* WMo [Cmmm], [100], [001] shear strain component = +4.5%: PBEsol average nearest-neighbor distance 2.660 Å, smallest first-neighbour distance of tungsten 2.660 Å, maximum distance from W to its first-shell neighbors 2.776 Å